Within DFT (PBE), monoclinic Mg2SnSiAs4 (C2) is found to have a formation energy of -0.31 eV/atom.
Within DFT (PBE), trigonal Nb3CS2 (P-3m1) (3 GPa) is found to have an average DOS within approximately ±0.4 eV of the Fermi level of 0.695 states/eV per atom.
Within PBE+D3(BJ), rhombohedral Hg2AsBr (R3m) (remark: without LO-TO splitting) is found to have a highest phonon wavenumber at q = 0 (without LO–TO splitting) of 186 cm⁻¹.
Within DFT (PBE), AlTaO4 (P-4m2) (at 4 GPa) is found to have a lattice parameter a of 3.399 Å, a lattice parameter c of 5.137 Å, a volumetric mass density of 7.610 g/cc, an average nearest-neighbour interatomic distance of 1.917 Å, a shortest bond length from O to its first coordination sphere of 1.917 Å and a longest O bond length in the first coordination shell of 1.917 Å. Measurements on AlTaO4 (alumotantite, Pbcn) at ambient pressure find a density of 7.47 g/cm³.